{"formula": "2H-TaTe2", "xc": "r2SCAN+rVV10", "size of the spin polarisation at Fermi level [%]": 0.0}